Compound & Symmetry & Case & Functional & Result \\
\hline
tantalum rhodium sulfide Ta2RhS6 & C2/m, #12 & (20-1) surface plane, terminated by S over 2 S & r²SCAN+rVV10 & cleavage energy 24.6 meV/Å^2; mean tensile surface stress (τ11 + τ22)/2 0.1 N/m \\
alpha-HfNBr & - & (001) surface plane, terminated by Br over Hf & r²SCAN+rVV10 & cleavage energy 15.2 meV/Å^2; mean tensile surface stress (τ11 + τ22)/2 0.0 N/m \\
WSe2 & P-6m2 & (0001) surface, ending in Se over W, Se, Se, W, Se and Se & r²SCAN+rVV10 & cleavage energy 16.2 meV/Å^2; mean tensile surface stress (τ11 + τ22)/2 0.0 N/m \\
BiGeTe3 & P-31m, #162 & (0001) surface plane, terminated by 3 Te over Ge & r²SCAN+rVV10 & cleavage energy 17.7 meV/Å^2; mean tensile surface stress (τ11 + τ22)/2 0.1 N/m \\
manganese iron telluride MnFeTe2 & P-4m2, #115 & (001) surface plane, terminated by Te over MnFe & r²SCAN+rVV10 & cleavage energy 20.6 meV/Å^2; mean tensile surface stress (τ11 + τ22)/2 0.0 N/m \\
C6H4AgN5 & P-1 & (011) surface, ending in H over CH, CH, C and CN & r²SCAN+rVV10 & cleavage energy 16.6 meV/Å^2; mean tensile surface stress (τ11 + τ22)/2 0.2 N/m \\
zirconium titanium telluride Zr2TiTe6 & C2/m, #12 & (20-1) surface plane, terminated by 3 Te over Zr2Ti & r²SCAN+rVV10 & cleavage energy 22.5 meV/Å^2; mean tensile surface stress (τ11 + τ22)/2 0.0 N/m \\
niobium sulfide NbS2 & R-3m, #166 & (0001) surface plane, terminated by S over Nb & r²SCAN+rVV10 & cleavage energy 23.7 meV/Å^2; mean tensile surface stress (τ11 + τ22)/2 -0.2 N/m \\
CaSbSe2F & P4/nmm, #129 & (001) surface plane, terminated by Se over Sb & r²SCAN+rVV10 & cleavage energy 28.9 meV/Å^2; mean tensile surface stress (τ11 + τ22)/2 0.2 N/m \\
AlH2P3O10·2H2O & P2/c, #13 & (100) surface plane, terminated by H over a half-occupied layer of O, H, H, a half-occupied layer of O and P & r²SCAN+rVV10 & cleavage energy 39.6 meV/Å^2; depth of empty surface states below the conduction band minimum 0.51 eV; mean tensile surface stress (τ11 + τ22)/2 -0.3 N/m \\
BaSb2F12 & P-1, #2 & (001) surface plane, terminated by F over F and F & r²SCAN+rVV10 & cleavage energy 17.9 meV/Å^2; mean tensile surface stress (τ11 + τ22)/2 0.1 N/m \\
Bi2Se2S & R-3m, #166 & (0001) surface plane, terminated by Se over Bi & r²SCAN+rVV10 & cleavage energy 18.9 meV/Å^2; mean tensile surface stress (τ11 + τ22)/2 0.1 N/m \\
bismuth indium selenide Bi2In2Se5 & P-3m1, #164 & (0001) surface plane, terminated by Se over Bi & r²SCAN+rVV10 & cleavage energy 19.3 meV/Å^2; mean tensile surface stress (τ11 + τ22)/2 0.1 N/m \\
BiTeO3I & P2_1/c, #14 & (100) surface plane, terminated by I over Te & r²SCAN+rVV10 & cleavage energy 20.8 meV/Å^2; mean tensile surface stress (τ11 + τ22)/2 0.1 N/m \\
CoO2 & C2/m & (001) surface, ending in O over Co & r²SCAN+U+rVV10 & cleavage energy 25.2 meV/Å^2; mean tensile surface stress (τ11 + τ22)/2 0.2 N/m \\
r-BS & R-3m, #166 & (0001) surface plane, terminated by S over B & r²SCAN+rVV10 & cleavage energy 19.4 meV/Å^2; mean tensile surface stress (τ11 + τ22)/2 0.0 N/m \\